PW6B95-D3(BJ)//ωB97X-D3(BJ) run on the gas-phase addition MoO2Cl2 + NH3 → Mo(NH2O)(OH)Cl2 (remark: not checked against measurements; spin-contaminated; part of the path wasn't followed, so the barrier may be higher) finished: ΔH_TS (298 K, singlet, step 2 of 2, vs. separated reactants) = 309.1 kJ/mol
PW6B95-D3(BJ)//ωB97X-D3(BJ) run on gas-phase reaction Al(CH3CH(CH3)O)(CH3)2 + Si(NH2)4 → Al(CH3)2(NH2) + Si(NH2)3(OCH(CH3)2), second reactant: a molecular model of an amino group; surface modeled: silicon nitride (remark: not checked against measurements) finished: ΔH_TS (298 K, singlet, step 1 of 2, vs. separated reactants) = -64.0 kJ/mol
r²SCAN-D4//ωB97X-D3(BJ) run on the gas-phase reaction Hf(CH3O)3Cp + cyclo[OSiH2OSiH2] → Hf(OSiH2OSiH2OCH3)(CH3O)2Cp, second reactant: a molecular model of a siloxane ring of two Si; surface modeled: silica (remark: not checked against measurements) finished: ΔH_TS (298 K, singlet, step 2 of 2, vs. separated reactants) = -106.9 kJ/mol
r²SCAN-D4//ωB97X-D3(BJ) run on gas-phase oxidative addition Ir(MeCp) + CH4 → IrH(MeCp)(CH3) (remark: the same calculation in ωB97M-V missed its lab check on activation energies; DFT didn't confirm the whole path; strong spin-orbit coupling is left out) finished: enthalpy of the transition state at 298 K relative to the separated reactants for step 2 of 2 on the triplet pathway = -76.2 kJ/mol
r²SCAN-D4//ωB97X-D3(BJ) run on exchange reaction MoOCl4(g) + AlI3(g) → MoOCl3I(g) + AlClI2(g) (remark: not checked against measurements; the saddle lies below the separated products; part of the path wasn't followed, so the barrier may be higher) finished: ΔH‡(298 K) from separated reactants on the singlet surface = -33.7 kJ/mol
r²SCAN-D4//ωB97X-D3(BJ) run on gas-phase reaction SiCl3(CH2CH2CH3) + Si(NH2)4 → Si(NH2)3(NHSiCl2(CH2CH2CH3)) + HCl, second reactant: a molecular model of an amino group; surface modeled: silicon nitride (remark: not checked against measurements) finished: ΔH_TS (298 K, singlet, step 2 of 2, vs. separated reactants) = -17.0 kJ/mol
PBE0-D3(BJ)//ωB97X-D3(BJ) run on gas-phase silylation IrCp(CO)2 + SiH4 → Ir(SiH3)(CO)2 + CpH (remark: not checked against measurements; a lower saddle may exist) finished: ΔH_TS (298 K, singlet, step 1 of 2, vs. separated reactants) = 107.4 kJ/mol
ωB97M-V//ωB97X-D3(BJ) run on the gas-phase ligand exchange RhCl(CO)2 + Si2H6 → RhH(CO)2 + SiH3SiH2Cl (remark: not checked against measurements; one step's saddle wasn't found in DFT) finished: ΔH_TS (298 K, singlet, step 2 of 2, vs. separated reactants) = -57.9 kJ/mol